DFT results

Q: What does GGA-PBEsol give for a platinum substitutional on nickel (Pt_Ni) in hexagonal FeNiAs (P-62m, hexagonal) (site fraction 1/9) (remark: not the ground state)?
A: The a is 6.017 angstrom, the lattice constant c is 3.513 angstrom, the mean distance between the dopant and its 4 nearest neighbours is 2.424 angstrom and the change in cell volume per atom is 2.551 %.

Task: estimate the r²SCAN result for Nb substituting for Si in Cu2HgSiS4 (Pmn21) (1 in 4).
Answer: a 7.696 angstrom, cell length b 6.475 angstrom, lattice constant c 6.305 angstrom, mean distance between the dopant and its 4 nearest neighbours 2.334 angstrom and change in cell volume per atom 2.189 %